First-principles data

[r²SCAN] Al₂CS (P-4m2): first moment of the normalized aluminum partial phonon density of states = 346 cm^-1, first moment of the normalized carbon partial phonon density of states = 613 cm^-1, first moment of the normalized sulfur partial phonon density of states = 295 cm^-1